DFT results

With r2SCAN+SOC, we obtain for a (11-20)-oriented surface of Be1 Se1 Te2 Zn2 in P3m1, No. 156 (8.2 Å film) (remark: doubtful: it includes the strain energy of another functional's geometry) a γ_surf of 0.32 J m⁻².

With rVV10, we obtain for the (001) surface of Ru2Ni in Cmcm (10.5 Å film) (remark: doubtful: it includes the strain energy of another functional's geometry) a γ_surf of 2.51 J m⁻².

Calculations on the (010) surface of Ag2HgGeSSe3 in Cm (4.1 Å film) with r2SCAN yield a γ_surf of 0.38 J m⁻².

Calculations on a (10-10)-oriented surface of Ba1 In1 Pt2 in P63/mmc, No. 194 (12.0 Å film) with PBEsol yield a γ_surf of 1.29 J m⁻².